Computed values

When the ordered LaP0.2As0.8 (010) surface [Immm] (12.2-Å-thick slab) is calculated with r2SCAN meta-GGA (remark: doubtful: the gap is so narrow that the bands may be crossed or inverted), the theoretical smallest direct gap is 0.109 eV.
When a sheet of Mo4Se7S [R3m] (1 layer) is calculated with GW (G₀W₀@r2SCAN), the theoretical smallest direct gap is 2.401 eV.